1. In<sub>3</sub>Se<sub>4</sub> [R-3m, no. 166], ultrathin sheet, 1-layer slab: HSE06+D3(BJ) density of states within about 0.2 eV of the Fermi level 0.143 states/eV per atom
2. Cu<sub>2</sub>FeSnS<sub>4</sub> (CFTS) [I-42m, no. 121], (100) surface plane, 8.1 Å thick film: DFT-r2SCAN (remark: not the ground state) density of states within about 0.2 eV of the Fermi level 0.365 states/eV per atom, spin polarisation near the Fermi level 47.16 %, largest spin moment on one atom 3.498 μB
3. Au<sub>2</sub>GeBi<sub>2</sub>(010) surface [P-1, no. 2], 18.0 Å thick film: DFT (LDA) density of states within about 0.2 eV of the Fermi level 0.423 states/eV per atom
4. La3IrPd2Sn3 [P-62m], (10-10) surface, 13.1 Å film: DFT-r2SCAN density of states within about 0.2 eV of the Fermi level 0.418 states/eV per atom
5. NbGe(001) surface [P2<sub>1</sub>3, no. 198], 7.6 Å thick film: DFT-HSE06 density of states within about 0.2 eV of the Fermi level 0.445 states/eV per atom
6. Ni<sub>4</sub>TaP<sub>2</sub>(001) surface [P4<sub>2</sub>/mnm, no. 136], 3.5 Å thick film: GAM density of states within about 0.2 eV of the Fermi level 0.821 states/eV per atom
7. Sc3Ru2PdIn3 [P-62m], (10-10) surface, 13.2 Å film: DFT-PBEsol density of states within about 0.2 eV of the Fermi level 0.780 states/eV per atom
8. Co<sub>4</sub>FeGe, (100) surface slab, thickness ≈ 15 Å, indices referred to the ordered cell, Pt substituted for the outermost Co: DFT-HSE06 density of states within about 0.2 eV of the Fermi level 0.269 states/eV per atom, spin polarisation near the Fermi level -21.57 %, largest spin moment on one atom 3.338 μB